Calculated properties

the (100) tetragonal Ti2NbCN2 surface in I4mm (film thickness 4.6 Å) was studied in r²SCAN, where its average nearest-neighbor distance equals 2.053 Å, its vertical distance between the film's topmost and bottommost nuclei equals 3.136 Å and its separation of the closest pair of atoms equals 1.973 Å. A neutral carbon-on-nitrogen antisite (C_N) (site 2 of 3) in trigonal Hf5ZrC3N3 in P3m1 (36-atom host supercell, chemical potentials taken from the elemental phases) was studied in HSE06 (remark: doubtful: it includes the strain energy of another functional's geometry), where its defect formation enthalpy ΔHf equals 1.14 eV. Se substituting for Te in TaSiTe in P4/nmm (1 in 8) was studied in r2SCAN+rVV10, where its near-Fermi-level density of states (DOS, window half-width ≈ 0.4 eV) equals 0.401 states/eV per atom. rhombohedral CaLaTi2O6 in R32 was studied in HSE06, where its near-Fermi-level density of states (DOS, window half-width ≈ 0.4 eV) equals 0.235 states/eV per atom. triclinic Au4In10Bi in P-1 was studied in TASK, where its near-Fermi-level density of states (DOS, window half-width ≈ 0.4 eV) equals 0.315 states/eV per atom. Within HSE06, the (101) tetragonal ordered Ta0.2Nb0.8Ru surface in P4/m (film thickness 11.2 Å) is found to have a vacuum work function of 3.75 eV. The (110) surface of Ra2PbTeO6 in Fm-3m (9.2 Å film) was studied in HSE06, where its VBM depth below vacuum equals 5.26 eV. Within PET-OMat-S (machine-learned potential), substitutional rubidium on the cesium site (Rb_Cs) in tetragonal cesium octafluororhenate(VII) in P4/nmm (on 1 of 4 sublattice sites) is found to have a substitution energy of 0.19 eV. The (010) surface of Cd3SSeTe in Cc (7.5 Å film) was studied in PBEsol, where its γ_surf equals 0.28 J/m2. monoclinic Mg2Ge3O8 in C2/m was studied in r²SCAN, where its atomic volume equals 10.3 A^3/atom. Substitutional zinc on the silicon site (Zn_Si) (next to 6 Ni and 2 Si) in monoclinic PtNi3Si4 in P2_1/m (on 1 of 16 sublattice sites) was studied in HISS, where its near-Fermi-level density of states (DOS, window half-width ≈ 0.4 eV) equals 0.177 states/eV per atom. Within HSE06, the (111) cubic Ca6Mg2N surface in Fm-3m (film thickness 17.7 Å) is found to have a vacuum work function of 3.28 eV. Within r²SCAN, YAgSnPbS4 in P2/m is found to have a G_VRH of 27.55 GPa, a Young's modulus E in the Hill approximation of 72.61 GPa, a VRH Poisson's ratio of 0.318, a longitudinal sound velocity vl (polycrystalline) of 4.243 km s⁻¹, an isotropic aggregate VS of 2.192 km s⁻¹ and a Debye temperature from elastic constants of 254.8 K. trigonal Nb4Pt4S15Br in P3m1 was studied in r2SCAN+D3(BJ), where its cell parameter a equals 6.999 Å and its c-axis lattice parameter equals 11.13 Å. Within PBEsol, the (101) tetragonal Rh5Ni4 surface in I4/mmm (film thickness 13.2 Å) is found to have a vacuum work function of 5.01 eV. A neutral sodium-on-palladium antisite (Na_Pd) in a sheet of sodium hexachloropalladate(IV) (36-atom host supercell, chemical potentials taken from the elemental phases) was studied in TPSS (remark: doubtful: it includes the strain energy of another functional's geometry), where its defect formation enthalpy ΔHf equals 2.44 eV.